Simulation summary

Formula  Case  Method  Remark  Result
C_Si near the SiO₂/4H-SiC polar-face interfaces (model 3)  4H-SiC(0001̄)/SiO₂, C face, interface 2, 1.6 Å inside the SiC, site coordination 4 C  HSE06  one site in one model; a metastable level; this method missed its lab check  transition level above valence band of amorphous SiO2 (+1/0) 2.80 eV; transition level below conduction band of amorphous SiO2 (+1/0) 4.67 eV
oxygen interstitial close to the amorphous SiO₂/amorphous InGaZnO₄ interface  depth of 1.8 Å in amorphous SiO₂ from interface 1, 2 Si neighbor(s) in charge state +2, 2 Si neighbor(s) in charge state -2  HSE06  one site in one model; a metastable level; this method missed its lab check  transition level above valence band of amorphous SiO2 (-1/-2) 2.69 eV; transition level below conduction band of amorphous SiO2 (-1/-2) 4.78 eV
Si vacancy near the SiO₂/Si(111) interface  8.0 Å into Si from interface 1, 4-fold Si-coordinated site  HSE06  one site in one model; a metastable level; a nearby site is lower; a lower state of another sort isn't counted; this method missed its lab check  transition level above valence band of amorphous SiO2 (-1/-2) 4.33 eV; transition level below conduction band of amorphous SiO2 (-1/-2) 3.14 eV
Ga vacancy near the SiO₂ interface on both polar faces of GaN  GaN side of interface 1, the Ga-face (0001) of GaN facing SiO₂, 6.0 Å in, 4 N neighbours  HSE06  one site in one model; a metastable level; the defect moves or rebonds away from this site; this method missed its lab check  transition level above valence band of amorphous SiO2 (+1/0) 2.05 eV; transition level below conduction band of amorphous SiO2 (+1/0) 5.42 eV
O vacancy near the interface of orthorhombic HfO₂(100) on amorphous SiO₂  depth 1.8 Å in o-HfO₂ (from interface 2), 3-fold Hf-coordinated site  HSE06  one site in one model; a metastable level; not converged with the cell's size; this method missed its lab check  transition level above valence band of amorphous SiO2 (-1/-2) 5.46 eV; transition level below conduction band of amorphous SiO2 (-1/-2) 2.01 eV
interstitial oxygen close to the interface of o-Hf₀.₅Zr₀.₅O₂(100) with amorphous SiO₂  3.0 Å into the orthorhombic Hf0.5Zr0.5O2 from interface 2, bonded to 1 Hf + 2 Zr at charge +1, bonded to 1 Hf + 2 Zr at charge -2  HSE06  one site in one model; a metastable level; the defect moves or rebonds away from this site; its depth differs with its charge; this method missed its lab check  transition level above valence band of amorphous SiO2 (-1/-2) 2.15 eV; transition level below conduction band of amorphous SiO2 (-1/-2) 5.32 eV